Computed values

| Crystal | Symmetry | System | Functional | Remark | A_iso(¹⁸⁹Os) [MHz] |
|---|---|---|---|---|---|
| α-Al2O3 | R-3c, #167 | Os at the Al position, charge +3, spin 1, about C1 symmetry, nucleus: Os with 6 O at 1.83 to 1.96 Å, part of the defect and with the most spin | DD-PBE0 on HSE06 geometries | transition-metal guests' couplings missed their lab check; much of the isotropic part may be the PAW potential's error; the PAW potential made test molecules' isotropic parts too large; the orbital term is left out, and may be large; the isotropic part lacks core polarization | -390 |